DFT results

ordered Hf₀.₅Zr₀.₅O₂ (Pc), complex formed by hydrogen in an interstitial position and substitutional magnesium on the hafnium site, spin-polarized, total moment 1 μB at charge state 0 and 0 μB at charge state -1, not the lowest-energy structure but a metastable one at charge state -1 / HISS (remark: one charge is never the lowest (negative U); such values missed their lab check) / Franck–Condon relaxation energy in charge state 0 after a vertical transition from charge state -1: 1.52 eV / mean number of phonons emitted (Huang–Rhys factor) on relaxing in charge state 0 from the charge -1 geometry: 39 / effective phonon energy ħΩ in charge state 0, along the 0/-1 configuration coordinate: 34 meV / Franck–Condon relaxation energy in charge state -1 after a vertical transition from charge state 0: 1.60 eV / mean number of phonons emitted (Huang–Rhys factor) on relaxing in charge state -1 from the charge 0 geometry: 37 / effective phonon energy ħΩ in charge state -1, along the 0/-1 configuration coordinate: 39 meV
wurtzite zinc oxide (P6₃mc), substitutional phosphorus on the oxygen site, total magnetic moment 1 μB for q = +6 and 0 μB for q = +5 / HISS (remark: it has rearranged away from the named sites; the same atoms are lower as another defect; an unsure charge correction; such values missed their lab check) / Franck–Condon relaxation energy in charge state +6 after a vertical transition from charge state +5: 1.28 eV / mean number of phonons emitted (Huang–Rhys factor) on relaxing in charge state +6 from the charge +5 geometry: 80 / effective phonon energy ħΩ in charge state +6, along the +6/+5 configuration coordinate: 14 meV / Franck–Condon relaxation energy in charge state +5 after a vertical transition from charge state +6: 1.10 eV / mean number of phonons emitted (Huang–Rhys factor) on relaxing in charge state +5 from the charge +6 geometry: 72 / effective phonon energy ħΩ in charge state +5, along the +6/+5 configuration coordinate: 13 meV
β-gallium(III) oxide (C2/m), substitutional phosphorus on the oxygen site, at the O site with 3 Ga neighbors (average distance 1.91 Å), spin moment 0 μB in the +1 charge state and 1 μB in the 0 charge state, with the +1 charge state in a metastable structure / DD-r²SCAN (remark: a lower electronic state was found; one charge is never the lowest (negative U); such values missed their lab check) / Franck–Condon relaxation energy in charge state +1 after a vertical transition from charge state 0: 2.41 eV
alpha-aluminum oxide (R-3c), iron in an interstitial position, spin-polarized, total moment 2 μB at charge state +2 and 3 μB at charge state +1, not the lowest-energy structure but a metastable one at charge state +2 / DD-r²SCAN (remark: a lower electronic state was found; such values missed their lab check) / Franck–Condon relaxation energy in charge state +2 after a vertical transition from charge state +1: 1.48 eV / mean number of phonons emitted (Huang–Rhys factor) on relaxing in charge state +2 from the charge +1 geometry: 18 / effective phonon energy ħΩ in charge state +2, along the +2/+1 configuration coordinate: 78 meV / Franck–Condon relaxation energy in charge state +1 after a vertical transition from charge state +2: 1.51 eV / mean number of phonons emitted (Huang–Rhys factor) on relaxing in charge state +1 from the charge +2 geometry: 18 / effective phonon energy ħΩ in charge state +1, along the +2/+1 configuration coordinate: 78 meV
α-quartz SiO2 (P3221), P on Si's site next to interstitial H, net spin 1 μB at charge +1 and 0 μB at charge 0, in a metastable form at charge +1 / HSE06 hybrid DFT (remark: one charge is never the lowest (negative U); such values missed their lab check) / Franck–Condon relaxation energy in charge state +1 after a vertical transition from charge state 0: 2.62 eV / Franck–Condon relaxation energy in charge state 0 after a vertical transition from charge state +1: 3.90 eV
diamond cubic silicon, complex formed by fluorine in an interstitial position and a substitutional carbon dopant, spin-polarized, total moment 1 μB at charge state 0 and 0 μB at charge state -1, not the lowest-energy structure but a metastable one at charge state -1 / HISS (remark: one charge is never the lowest (negative U); one charge would lose its carrier to a band; from an extrapolated curve; such values missed their lab check) / Franck–Condon relaxation energy in charge state -1 after a vertical transition from charge state 0: 0.13 eV / mean number of phonons emitted (Huang–Rhys factor) on relaxing in charge state -1 from the charge 0 geometry: 5.1
polar orthorhombic hafnia (Pca2₁), substitutional strontium on the hafnium site, total magnetic moment 1 μB for q = +1 and 0 μB for q = 0 / r2SCAN meta-GGA (remark: the same atoms are lower as another defect; from an extrapolated curve; such values missed their lab check) / Franck–Condon relaxation energy in charge state +1 after a vertical transition from charge state 0: 0.80 eV / mean number of phonons emitted (Huang–Rhys factor) on relaxing in charge state +1 from the charge 0 geometry: 24
carbon (Fd-3m), substitutional sodium dopant, spin-polarized, total moment 2 μB at charge state +1 and 3 μB at charge state 0, not the lowest-energy structure but a metastable one at charge state +1 / r2SCAN meta-GGA (remark: may be a broken-symmetry spin state; such values missed their lab check) / Franck–Condon relaxation energy in charge state +1 after a vertical transition from charge state 0: 0.05 eV / mean number of phonons emitted (Huang–Rhys factor) on relaxing in charge state +1 from the charge 0 geometry: 0.61 / effective phonon energy ħΩ in charge state +1, along the +1/0 configuration coordinate: 89 meV / Franck–Condon relaxation energy in charge state 0 after a vertical transition from charge state +1: 0.05 eV / mean number of phonons emitted (Huang–Rhys factor) on relaxing in charge state 0 from the charge +1 geometry: 0.60 / effective phonon energy ħΩ in charge state 0, along the +1/0 configuration coordinate: 88 meV
4H-silicon carbide, complex formed by a vacancy on the silicon sublattice and substitutional germanium on the silicon site, both on k sites of Si, spin moment 2 μB in charge state -2 and 1 μB in charge state -3 / r2SCAN meta-GGA (remark: the spin is unsure; the pair isn't bound at some charges; such values missed their lab check) / Franck–Condon relaxation energy in charge state -2 after a vertical transition from charge state -3: 0.28 eV / mean number of phonons emitted (Huang–Rhys factor) on relaxing in charge state -2 from the charge -3 geometry: 3.9 / effective phonon energy ħΩ in charge state -2, along the -2/-3 configuration coordinate: 62 meV / Franck–Condon relaxation energy in charge state -3 after a vertical transition from charge state -2: 0.30 eV / mean number of phonons emitted (Huang–Rhys factor) on relaxing in charge state -3 from the charge -2 geometry: 3.9 / effective phonon energy ħΩ in charge state -3, along the -2/-3 configuration coordinate: 67 meV
wurtzite aluminum nitride, substitutional rhenium on the aluminum site, spin-polarized, total moment 0 μB at charge state 0 and 1 μB at charge state -1, not the lowest-energy structure but a metastable one at charge state -1 / DD-r²SCAN (remark: such values missed their lab check) / Franck–Condon relaxation energy in charge state 0 after a vertical transition from charge state -1: 0.81 eV / mean number of phonons emitted (Huang–Rhys factor) on relaxing in charge state 0 from the charge -1 geometry: 13 / effective phonon energy ħΩ in charge state 0, along the 0/-1 configuration coordinate: 54 meV / Franck–Condon relaxation energy in charge state -1 after a vertical transition from charge state 0: 0.75 eV / mean number of phonons emitted (Huang–Rhys factor) on relaxing in charge state -1 from the charge 0 geometry: 13 / effective phonon energy ħΩ in charge state -1, along the 0/-1 configuration coordinate: 49 meV
alpha-gallium nitride, complex formed by a vacancy on the nitrogen sublattice and substitutional beryllium on the gallium site, total magnetic moment 1 μB for q = +1 and 0 μB for q = 0 / HISS (remark: one charge is never the lowest (negative U); such values missed their lab check) / Franck–Condon relaxation energy in charge state +1 after a vertical transition from charge state 0: 1.01 eV / mean number of phonons emitted (Huang–Rhys factor) on relaxing in charge state +1 from the charge 0 geometry: 40 / effective phonon energy ħΩ in charge state +1, along the +1/0 configuration coordinate: 23 meV / Franck–Condon relaxation energy in charge state 0 after a vertical transition from charge state +1: 1.08 eV / mean number of phonons emitted (Huang–Rhys factor) on relaxing in charge state 0 from the charge +1 geometry: 38 / effective phonon energy ħΩ in charge state 0, along the +1/0 configuration coordinate: 25 meV
rutile TiO2 (P42/mnm), Co on Ti's site, net spin 1 μB at charge 0 and 2 μB at charge -1, in a metastable form at charge -1 / r2SCAN meta-GGA (remark: the same atoms are lower as another defect; a lower electronic state was found; depends on the cell's size; such values missed their lab check) / Franck–Condon relaxation energy in charge state 0 after a vertical transition from charge state -1: 0.82 eV / mean number of phonons emitted (Huang–Rhys factor) on relaxing in charge state 0 from the charge -1 geometry: 19 / effective phonon energy ħΩ in charge state 0, along the 0/-1 configuration coordinate: 34 meV / Franck–Condon relaxation energy in charge state -1 after a vertical transition from charge state 0: 0.89 eV / mean number of phonons emitted (Huang–Rhys factor) on relaxing in charge state -1 from the charge 0 geometry: 20 / effective phonon energy ħΩ in charge state -1, along the 0/-1 configuration coordinate: 37 meV
monoclinic zirconium dioxide, substitutional gold on the zirconium site, total magnetic moment 1 μB for q = -4 and 0 μB for q = -5 / r2SCAN meta-GGA (remark: it has rearranged away from the named sites; one charge is never the lowest (negative U); an unsure charge correction; such values missed their lab check) / Franck–Condon relaxation energy in charge state -4 after a vertical transition from charge state -5: 1.07 eV / mean number of phonons emitted (Huang–Rhys factor) on relaxing in charge state -4 from the charge -5 geometry: 50 / effective phonon energy ħΩ in charge state -4, along the -4/-5 configuration coordinate: 17 meV / Franck–Condon relaxation energy in charge state -5 after a vertical transition from charge state -4: 1.33 eV / mean number of phonons emitted (Huang–Rhys factor) on relaxing in charge state -5 from the charge -4 geometry: 52 / effective phonon energy ħΩ in charge state -5, along the -4/-5 configuration coordinate: 22 meV
bixbyite indium(III) oxide (Ia-3), complex formed by hydrogen in an interstitial position and substitutional nitrogen on the oxygen site, spin-polarized, total moment 1 μB at charge state +3 and 0 μB at charge state +2, not the lowest-energy structure but a metastable one at charge state +3 / DD-r²SCAN (remark: it has rearranged away from the named sites; one charge is never the lowest (negative U); the pair isn't bound at some charges; such values missed their lab check) / Franck–Condon relaxation energy in charge state +3 after a vertical transition from charge state +2: 1.30 eV / Franck–Condon relaxation energy in charge state +2 after a vertical transition from charge state +3: 1.44 eV
hexagonal lanthana, substitutional germanium on the lanthanum site, total magnetic moment 0 μB for q = +1 and 1 μB for q = 0 / r2SCAN meta-GGA (remark: one charge is never the lowest (negative U); from an extrapolated curve; such values missed their lab check) / Franck–Condon relaxation energy in charge state 0 after a vertical transition from charge state +1: 1.44 eV / mean number of phonons emitted (Huang–Rhys factor) on relaxing in charge state 0 from the charge +1 geometry: 43
β-silicon nitride (P6₃/m), complex formed by substitutional hafnium on the silicon site and substitutional carbon on the silicon site, total magnetic moment 0 μB for q = -2 and 1 μB for q = -3 / r2SCAN meta-GGA (remark: it has rearranged away from the named sites; such values missed their lab check) / Franck–Condon relaxation energy in charge state -2 after a vertical transition from charge state -3: 0.86 eV / mean number of phonons emitted (Huang–Rhys factor) on relaxing in charge state -2 from the charge -3 geometry: 13 / effective phonon energy ħΩ in charge state -2, along the -2/-3 configuration coordinate: 60 meV / Franck–Condon relaxation energy in charge state -3 after a vertical transition from charge state -2: 0.80 eV / mean number of phonons emitted (Huang–Rhys factor) on relaxing in charge state -3 from the charge -2 geometry: 12 / effective phonon energy ħΩ in charge state -3, along the -2/-3 configuration coordinate: 58 meV
cubic Sc2O3 (Ia-3), interstitial H, net spin 0 μB at charge +1 and 1 μB at charge 0 / HISS (remark: one charge is never the lowest (negative U); such values missed their lab check) / Franck–Condon relaxation energy in charge state +1 after a vertical transition from charge state 0: 5.67 eV
InGaZnO4 (P2/m), Hf on In's site next to W on In's site, with its cations ordered, on the In site with 6 O neighbours at a mean 2.19 Å and the In site with 6 O neighbours at a mean 2.19 Å, net spin 1 μB at charge +3 and 2 μB at charge +2, in a metastable form at charge +2 / r2SCAN meta-GGA (remark: the pair isn't bound at some charges; such values missed their lab check) / Franck–Condon relaxation energy in charge state +3 after a vertical transition from charge state +2: 0.86 eV / mean number of phonons emitted (Huang–Rhys factor) on relaxing in charge state +3 from the charge +2 geometry: 36 / effective phonon energy ħΩ in charge state +3, along the +3/+2 configuration coordinate: 19 meV / effective phonon energy ħΩ in charge state +2, along the +3/+2 configuration coordinate: 21 meV / emission linewidth at 0 K for hole capture by the +2 charge state: 0.38 eV
ZB gallium arsenide, substitutional iron on the gallium site / DD-RSH-CAM (remark: unreliable, as a larger cell changes the relaxation energy greatly; this method missed its lab check on levels) / lattice relaxation energy for electron capture by the 0 charge state: 0.11 eV
periclase (magnesium oxide), substitutional cobalt on the magnesium site, total magnetic moment 3 μB for q = 0 and 2 μB for q = -1 / DD-r²SCAN (remark: such values missed their lab check) / Franck–Condon relaxation energy in charge state 0 after a vertical transition from charge state -1: 1.28 eV / mean number of phonons emitted (Huang–Rhys factor) on relaxing in charge state 0 from the charge -1 geometry: 16 / effective phonon energy ħΩ in charge state 0, along the 0/-1 configuration coordinate: 74 meV / Franck–Condon relaxation energy in charge state -1 after a vertical transition from charge state 0: 1.27 eV / mean number of phonons emitted (Huang–Rhys factor) on relaxing in charge state -1 from the charge 0 geometry: 16 / effective phonon energy ħΩ in charge state -1, along the 0/-1 configuration coordinate: 73 meV
sinoite (disilicon dinitride oxide), substitutional chromium on the silicon site, total magnetic moment 3 μB for q = -3 and 4 μB for q = -4 / HISS (remark: one charge is never the lowest (negative U); the same atoms are lower as another defect; the spin is unsure; an unsure charge correction; such values missed their lab check) / Franck–Condon relaxation energy in charge state -3 after a vertical transition from charge state -4: 0.88 eV / mean number of phonons emitted (Huang–Rhys factor) on relaxing in charge state -3 from the charge -4 geometry: 15 / effective phonon energy ħΩ in charge state -3, along the -3/-4 configuration coordinate: 47 meV / Franck–Condon relaxation energy in charge state -4 after a vertical transition from charge state -3: 0.85 eV / mean number of phonons emitted (Huang–Rhys factor) on relaxing in charge state -4 from the charge -3 geometry: 15 / effective phonon energy ħΩ in charge state -4, along the -3/-4 configuration coordinate: 45 meV
zinc-blende Si₀.₅Ge₀.₅, complex formed by oxygen in an interstitial position and hydrogen in an interstitial position, atomically ordered alloy, net magnetization 0 μB/cell (q = +1), 1 μB/cell (q = 0), metastable structure at q = +1 / r2SCAN meta-GGA (remark: one charge is never the lowest (negative U); from an extrapolated curve; such values missed their lab check) / Franck–Condon relaxation energy in charge state +1 after a vertical transition from charge state 0: 0.67 eV